Calculated properties

We ran DFT-r2SCAN on AlGa5Sc6 (space group No. 71) and found that its occupation n_3p per Al atom is 2.3 and its Al 3p-band center vs. E_F (occupied states) is -2.86 eV.
We ran DFT-r2SCAN on Zr6CON (space group No. 102) and found that its imaginary part of the dielectric constant due to interband transitions at 0.5 eV is 38, its imaginary part of the dielectric constant due to interband transitions at 0.75 eV is 31, its imaginary part of the dielectric constant due to interband transitions at 1 eV is 28, its imaginary part of the dielectric constant due to interband transitions at 1.25 eV is 22, its imaginary part of the dielectric constant due to interband transitions at 1.5 eV is 18 and its imaginary part of the dielectric constant due to interband transitions at 2 eV is 13.
We ran DFT-r2SCAN on AuPtCaSb2 (space group No. 11) and found that its occupation n_5p per Sb atom is 3.7 and its Sb 5p-band center vs. E_F (occupied states) is -3.72 eV.
We ran DFT-r2SCAN on IrNiGe2 (space group No. 11) and found that its unscreened free-electron (Drude) plasma energy is 3.74 eV, its lowest principal unscreened plasma frequency is 2.64 eV, its energy of the lowest plasmon mode is 20.39 eV, its total solar absorptance of an opaque surface is 47 %, its visible light transmission (VLT) through a 10 nm film is 26 % and its bandwidth of hyperbolic dispersion is 0.00 eV.
When ZnIr3Sr2Si4 (space group No. 115) is calculated with DFT-r2SCAN, the Fermi-level DOS projected onto Sr 4d orbitals (per eV per Sr atom) is 0.51, the Fermi-level DOS projected onto Ir 5d orbitals (per eV per Ir atom) is 0.67, the Fermi-level DOS projected onto Zn 3d orbitals (per eV per Zn atom) is 0.023 and the Fermi-level DOS projected onto Si 3p orbitals (per eV per Si atom) is 0.48.
We ran r2SCAN+rVV10 on BeCs3Cl5 (space group No. 140) and found that its hull distance is 3 meV per atom, its E_coh is 3.64 eV atom⁻¹ and its ρ_calc is 3.42 g/cm^3.
When CsCdCmSe3 (space group No. 63) is calculated with r2SCAN+rVV10, the M_tot is 0.00 μB per formula unit.
We ran r2SCAN+U on MgVO2 (space group R-3m) and found that its linear pressure coefficient of E_g is 34.2 meV/GPa, its calculated slope of E_g versus the natural logarithm of volume is -5.97 eV, its calculated a_V (lowest direct gap) is -6.40 eV, its logarithmic derivative of the magnetic moment with respect to volume is 0.30 and its hydrostatic bulk modulus is 174 GPa.
When CaAu4Ge2 (space group C2/m) is calculated with DFT-r2SCAN, the modulus of elasticity in shear is 25.1 GPa, the Young's modulus E is 68.7 GPa, the Poisson ratio is 0.37, the ρ_calc is 11.2 g/cm^3, the hydrostatic bulk modulus is 85.0 GPa and the universal anisotropy index A^U is 1.8.
When LaHfRh2 (space group Cmcm) is calculated with DFT-r2SCAN, the Fermi-level DOS including spin-orbit effects is 0.59 per eV per atom and the atomisation energy per atom including spin-orbit effects is 5.93 eV atom⁻¹.
When NiMn2Si (space group No. 119) is calculated with DFT-r2SCAN, the volume-normalised absorption cross-section of a small spherical particle in water over 400–700 nm is 12 μm²/μm³ and the volume-normalised absorption cross-section of a small spherical particle in water over 700–1350 nm is 3.9 μm²/μm³.
When NiAuGa (space group C2/m) is calculated with DFT-r2SCAN, the average Ni Bader charge is -0.06 e, the average Au Bader charge is -0.50 e and the average Ga Bader charge is 0.55 e.
When MnPdCuAu (space group I-4m2) is calculated with DFT-r2SCAN, the Fermi-level DOS projected onto Mn 3d orbitals (per eV per Mn atom) is 0.16, the Fermi-level DOS projected onto Pd 4d orbitals (per eV per Pd atom) is 0.10, the Fermi-level DOS projected onto Cu 3d orbitals (per eV per Cu atom) is 0.070 and the Fermi-level DOS projected onto Au 5d orbitals (per eV per Au atom) is 0.040.
When Pu2LiNa3Se6 (space group No. 12) is calculated with r2SCAN+rVV10, the local magnetic moment on Pu is 4.18 Bohr magnetons.
We ran DFT-r2SCAN on LiZnP3O9 (space group P212121) and found that its heat of formation is -2.3 eV atom⁻¹.
When AlBiBaSe4 (space group No. 11) is calculated with r2SCAN+rVV10 shifted to the HSE06 gap, the calculated offset of the absorption onset above the band gap is 0.34 eV, the photon energy hν at the 10 per micron onset of direct absorption is 2.58 eV, the direct contribution to the absorption coefficient at 589 nm is 0.00 per μm and the theoretical maximum power conversion efficiency of a 0.5 μm thick solar cell from direct absorption is 12.6 %.
When Lu3Os (space group Pnma) is calculated with DFT-r2SCAN, the avg. Bader vol. (Lu) is 20.2 Å³ and the avg. Bader vol. (Os) is 36.8 Å³.
When NbCaGe (space group No. 129) is calculated with DFT-r2SCAN, the intensity reflection coefficient at 450 nm is 54 %, the intensity reflection coefficient at 550 nm is 46 %, the intensity reflection coefficient at 633 nm is 46 % and the intensity reflection coefficient at 650 nm is 46 %.
When MoNaRb2F6 (space group No. 225) is calculated with r2SCAN+U, the E_VBM − E_VBM(opposite spin) is 3.12 eV and the conduction band edge splitting ΔE_c between spin channels is 0.25 eV.
We ran DFT-r2SCAN on TaNaSb2O8 (space group No. 65) and found that its nearest-neighbour Ta–O distance is 1.94 Å, its nearest-neighbour Sb–O distance is 1.95 Å and its nearest-neighbour Na–O distance is 2.19 Å.
When Fe2Cs3I8 (space group No. 12) is calculated with r2SCAN+U+rVV10, the Fermi-level DOS including spin-orbit effects is 0.20 per eV per atom.
We ran DFT-r2SCAN on CoNiZnSn (space group F-43m) and found that its absolute value of the spin moment μ_S at the Co site (SOC included) is 1.33 Bohr magnetons, its absolute value of the spin moment μ_S at the Ni site (SOC included) is 0.28 Bohr magnetons and its net spin moment with SOC is 1.46 μB per formula unit.
We ran r2SCAN with spin–orbit coupling on AlAgSi3O8 (space group No. 2) and found that its spin splitting ΔE_VB is 0.00 meV, its spin-splitting coefficient α_VB is 0.00 eV Å, its magnitude of the conduction-band spin splitting is 0.00 meV and its linear spin-splitting coefficient of the conduction band is 0.00 eV Å.
When Cu3PdBa2Ge4 (space group No. 115) is calculated with DFT-r2SCAN, the zz component of the Ba electric-field-gradient tensor in its principal axis system is 0.21 ×10²¹ V/m², the (V_xx − V_yy)/V_zz at the Ba site is 0.38, the absolute value of the nuclear quadrupole coupling constant of barium is 1.19 MHz, the highest pure quadrupole resonance frequency of barium is 0.611 MHz, the zz component of the Pd electric-field-gradient tensor in its principal axis system is 5.43 ×10²¹ V/m² and the (V_xx − V_yy)/V_zz at the Pd site is 0.00.